Within HSE03, a sheet of BiSbSe3 (+1.2% biaxial strain in its plane) (remark: doubtful) is found to have an E_vac − E_CBM of 5.04 eV.

Within GGA-PBE, a two-dimensional structure of Sb2STe2 (in-plane ε_xx = ε_yy = +2.4%) is found to have an E_vac − E_CBM of 4.62 eV.

A two-dimensional structure of ScGe2SbSe5 (in-plane ε_xx = ε_yy = -3%) was studied in HSE (remark: doubtful), where its E_vac − E_CBM equals 3.85 eV.

A two-dimensional structure of Bi5SbSeTe8 (uniaxial Δa/a_0 = -0.75%, with a the shortest lattice vector) was studied in PBE0@PBE, where its E_vac − E_CBM equals 3.99 eV.

Within GGA-PBE, a sheet of SnSe2 (on the lattice of SnS2) is found to have an E_vac − E_CBM of 5.01 eV.

A sheet of BiSbSeTe2 (+1% biaxial strain in its plane) was studied in GGA-PBE (remark: doubtful), where its E_vac − E_CBM equals 4.71 eV.

Within PBE+SOC, a two-dimensional structure of ordered GaSe0.5S0.5 is found to have an E_vac − E_CBM of 3.95 eV.

A two-dimensional structure of HfSSe was studied in GGA-PBEsol, where its E_vac − E_CBM equals 5.04 eV.

Within GGA-PBE, a two-dimensional structure of ordered ZnSe0.75Te0.25 (remark: doubtful) is found to have an E_vac − E_CBM of 3.86 eV.

Within r2SCAN+D3(BJ), a two-dimensional structure of BiVTe3 (in the unit cell of BiSbTe3) (remark: doubtful) is found to have an E_vac − E_CBM of 4.63 eV.

Within GGA-PBEsol, a two-dimensional structure of ordered PbS0.5Se0.5 (remark: doubtful) is found to have an E_vac − E_CBM of 3.06 eV.

A two-dimensional structure of MgO (magnesium oxide) was studied in r2SCAN+D3(BJ), where its E_vac − E_CBM equals 1.65 eV.

A two-dimensional structure of GaSe (gallium selenide) was studied in PBE+D3, where its E_vac − E_CBM equals 3.95 eV.

A sheet of BiAsS3 was studied in GGA-PBEsol, where its E_vac − E_CBM equals 5.12 eV.

A sheet of Sn2S3Se (+2% biaxial strain in its plane) was studied in GGA-PBEsol (remark: doubtful), where its E_vac − E_CBM equals 5.28 eV.

Within PBE+SOC, a sheet of GaSbSTe2 (remark: doubtful) is found to have an E_vac − E_CBM of 5.24 eV.

A two-dimensional structure of BiSbTe3 was studied in DFT-LDA (remark: doubtful), where its E_vac − E_CBM equals 3.97 eV.

A sheet of WMoS4 was studied in r²SCAN, where its E_vac − E_CBM equals 4.22 eV.

Within HSE, a sheet of CaO is found to have an E_vac − E_CBM of 1.21 eV.

A sheet of As4Se4BrClI2 (+1.5% uniaxial strain along a shortest lattice vector) was studied in GGA-PBEsol (remark: doubtful: the k-points may have missed a band edge, or a crossing of bands), where its E_vac − E_CBM equals 4.19 eV.

A sheet of InSbSe2Te (on the lattice of BiSbSe2Te) was studied in r²SCAN (remark: doubtful), where its E_vac − E_CBM equals 5.05 eV.

A two-dimensional structure of VPO3 was studied in WC (remark: doubtful), where its E_vac − E_CBM equals 4.93 eV.

A two-dimensional structure of GeC (germanium carbide) (uniaxial Δa/a_0 = +0.8%, with a the shortest lattice vector) was studied in revPBE+D3(BJ), where its E_vac − E_CBM equals 2.58 eV.

Within GGA-PBE, a sheet of MoS2 (+3% uniaxial strain along a shortest lattice vector) is found to have an E_vac − E_CBM of 4.48 eV.